r2SCAN predicts that vanadium silicide (V3Si2) in P4/mbm has a real part ε_1 of the complex permittivity for 633 nm light of 1.4 and an imaginary part of the dielectric constant at a wavelength of 633 nm of 21.

r2SCAN predicts that the Sr-Pd-Zn-Al compound SrPdZn2Al in Imm2 has a real part ε_1 of the complex permittivity for 633 nm light of -19 and an imaginary part of the dielectric constant at a wavelength of 633 nm of 15.

r2SCAN+rVV10 gives lanthanum diantimonide in Cmce a real part ε_1 of the complex permittivity for 633 nm light of 3.0 and an imaginary part of the dielectric constant at a wavelength of 633 nm of 11.

r2SCAN gives the Sr-Pt-Al compound Sr4Pt2Al3 in C2/m a real part ε_1 of the complex permittivity for 633 nm light of -7.2 and an imaginary part of the dielectric constant at a wavelength of 633 nm of 11.

r2SCAN predicts that palladium selenide (Pd4Se) in Fdd2 has a real part ε_1 of the complex permittivity for 633 nm light of -5.3 and an imaginary part of the dielectric constant at a wavelength of 633 nm of 20.

r2SCAN gives strontium palladium arsenide (SrPd2As) in Pnma a real part ε_1 of the complex permittivity for 633 nm light of 6.1 and an imaginary part of the dielectric constant at a wavelength of 633 nm of 14.

r2SCAN gives Sc3SeS2 in Immm a real part ε_1 of the complex permittivity for 633 nm light of -5.4 and an imaginary part of the dielectric constant at a wavelength of 633 nm of 3.0.

r2SCAN predicts that Ir2GeAs in Pmc21 has a real part ε_1 of the complex permittivity for 633 nm light of 12 and an imaginary part of the dielectric constant at a wavelength of 633 nm of 15.

r2SCAN predicts that ordered Hf0.5Zr2.5In in Pbam has a real part ε_1 of the complex permittivity for 633 nm light of -3.0 and an imaginary part of the dielectric constant at a wavelength of 633 nm of 22.

r2SCAN+rVV10 predicts that barium gold antimonide (Ba3Au4Sb4) in Immm has a real part ε_1 of the complex permittivity for 633 nm light of 2.4 and an imaginary part of the dielectric constant at a wavelength of 633 nm of 13.

r2SCAN predicts that CsCl-type GdRh has a real part ε_1 of the complex permittivity for 633 nm light of -2.6 and an imaginary part of the dielectric constant at a wavelength of 633 nm of 12.

r2SCAN gives Sr2Pd4Ga3 in Cmce a real part ε_1 of the complex permittivity for 633 nm light of -6.3 and an imaginary part of the dielectric constant at a wavelength of 633 nm of 14.

r2SCAN gives the Mg-Au-Zn compound MgAu3Zn in P21/m a real part ε_1 of the complex permittivity for 633 nm light of -21 and an imaginary part of the dielectric constant at a wavelength of 633 nm of 11.

r2SCAN gives the Ca-Pd compound Ca4Pd in Ibam a real part ε_1 of the complex permittivity for 633 nm light of -8.6 and an imaginary part of the dielectric constant at a wavelength of 633 nm of 3.6.

r2SCAN predicts that Ca3MgAu6Ge4 in Imm2 has a real part ε_1 of the complex permittivity for 633 nm light of 4.5 and an imaginary part of the dielectric constant at a wavelength of 633 nm of 19.

r2SCAN gives La3Mg2Pt2AuIn in Amm2 a real part ε_1 of the complex permittivity for 633 nm light of -4.8 and an imaginary part of the dielectric constant at a wavelength of 633 nm of 20.

r2SCAN predicts that palladium gold germanide (Pd5AuGe) in P4/mmm has a real part ε_1 of the complex permittivity for 633 nm light of -7.4 and an imaginary part of the dielectric constant at a wavelength of 633 nm of 17.

r2SCAN predicts that Cs2Na(CO3)2 in R-3m has a real part ε_1 of the complex permittivity for 633 nm light of 1.2 and an imaginary part of the dielectric constant at a wavelength of 633 nm of 0.83.

r2SCAN predicts that the Ca-Au-Cd compound Ca5Au2Cd in I4/mcm has a real part ε_1 of the complex permittivity for 633 nm light of -12 and an imaginary part of the dielectric constant at a wavelength of 633 nm of 9.9.

r2SCAN gives NiCu in Cmmm a real part ε_1 of the complex permittivity for 633 nm light of -11 and an imaginary part of the dielectric constant at a wavelength of 633 nm of 19.

r2SCAN predicts that the Nb-Co-Ru compound NbCo2Ru in P4/mmm has a real part ε_1 of the complex permittivity for 633 nm light of 3.2 and an imaginary part of the dielectric constant at a wavelength of 633 nm of 35.

r2SCAN predicts that vanadium iridium arsenide (V6IrAs) in Pm-3 has a real part ε_1 of the complex permittivity for 633 nm light of -8.7 and an imaginary part of the dielectric constant at a wavelength of 633 nm of 37.

r2SCAN gives Heusler Co2TiAl in Fm-3m a real part ε_1 of the complex permittivity for 633 nm light of 15 and an imaginary part of the dielectric constant at a wavelength of 633 nm of 20.

r2SCAN gives calcium silver antimonide (CaAg4Sb2) in R-3m a real part ε_1 of the complex permittivity for 633 nm light of 15 and an imaginary part of the dielectric constant at a wavelength of 633 nm of 27.

r2SCAN predicts that the Ba-Pt-Cu-Zn compound BaPtCuZn in R3m has a real part ε_1 of the complex permittivity for 633 nm light of -5.3 and an imaginary part of the dielectric constant at a wavelength of 633 nm of 11.

r2SCAN predicts that ScZrCo4 in F-43m has a real part ε_1 of the complex permittivity for 633 nm light of -2.5 and an imaginary part of the dielectric constant at a wavelength of 633 nm of 28.

r2SCAN predicts that the Ti-Sn compound Ti2Sn in P63/mmc has a real part ε_1 of the complex permittivity for 633 nm light of 4.6 and an imaginary part of the dielectric constant at a wavelength of 633 nm of 21.

r2SCAN predicts that the Mg-Ni-In compound MgNiIn4 in I4/mcm has a real part ε_1 of the complex permittivity for 633 nm light of -13 and an imaginary part of the dielectric constant at a wavelength of 633 nm of 37.

r2SCAN predicts that the Ta-W compound TaW2 in C2/m has a real part ε_1 of the complex permittivity for 633 nm light of -1.8 and an imaginary part of the dielectric constant at a wavelength of 633 nm of 23.

r2SCAN gives ScPtCu in Cmcm a real part ε_1 of the complex permittivity for 633 nm light of -2.0 and an imaginary part of the dielectric constant at a wavelength of 633 nm of 14.

r2SCAN predicts that the W-Ru-Pt compound WRu2Pt4 in C2/m has a real part ε_1 of the complex permittivity for 633 nm light of -14 and an imaginary part of the dielectric constant at a wavelength of 633 nm of 34.

r2SCAN predicts that the Zr-In compound ZrIn3 in I4/mmm has a real part ε_1 of the complex permittivity for 633 nm light of 5.8 and an imaginary part of the dielectric constant at a wavelength of 633 nm of 35.